compound; case; method; remark; energy of the transition state relative to the neutral passivated site alone and HCl in the gas [eV]
a Si dangling bond (backed by two Ge and one O) near the interface of HfO2/SiO2 on Si0.75Ge0.25(001) strained to Si; 0.4 Å into the Si0.75Ge0.25 from interface 4, the lower (001) face of Si0.75Ge0.25 against SiO2, total charge 0, reaction: among the atoms of Si-H + HCl, a step that breaks Si-H, O-H and Hf-Cl and forms Si-Cl and H-H; hybrid DFT (HSE06); "one path at one site in one model; a more direct path may be much lower; not checked against measurements"; 0.88